First-principles data

Ru(CH2C(CH)CH2)(CO)3 adsorbed on Ru/Si-terminated CsCl-type RuSi(110) was studied in rev-vdW-DF2, where its smallest bond length between Ru of the adsorbate and Si of the surface equals 2.41 Å, its shortest Ru-Ru bond length at the adsorbate/surface interface equals 2.85 Å, its smallest bond length between C of the adsorbate and Si of the surface equals 1.88 Å, its smallest bond length between C of the adsorbate and Ru of the surface equals 2.12 Å, its longest C-C bond length in the adsorbate equals 1.48 Å and its longest Ru-C bond length in the adsorbate equals 2.34 Å.